{"compound": "MgZnTe2", "space_group": "P-4m2", "system": "F on Te's site, in the growth that favours it most", "method": "r2SCAN+rVV10 with HSE06 band edges", "defect formation enthalpy with the Fermi energy at midgap [eV]": 1.57}
{"compound": "AgGaS0.75Se1.25", "space_group": "I-42d", "system": "random alloy", "method": "r²SCAN", "volume [Å^3/atom]": 23.5}
{"compound": "Cu0.254Ni0.746", "space_group": "Fm-3m", "system": "randomly substituted solid solution", "method": "r²SCAN", "average sphere-integrated spin moment magnitude per Ni atom [Bohr magnetons]": 0.70}
{"compound": "Sr2YIrO6", "space_group": "P21/c", "system": "(010) surface, ending in O over O and Sr", "method": "r²SCAN", "surface energy γ [J/m2]": 1.38}